First-principles data

Mg4PdPt4 (I4/mmm), (107) surface; r2SCAN; work function: 4.4 eV
barium yttrium tantalate (No. 225); r2SCAN; formation energy per atom: -3.5 eV/atom